DFT results

low-density amorphous InGaZnO₄ (4.75 g/cm³), Zn atom (neighbours O at 1.94, 1.95, 1.95 and 2.01 Å; nearest metal In at 2.95 Å), defect-free, quenched sample 7 by LAK ΔSCF on r²SCAN geometries (remark: not checked against measurements; a learned potential made the glass) → Zn 2p chemical shift in binding energy, referenced to the average of all Zn sites in the defect-free film -0.50 eV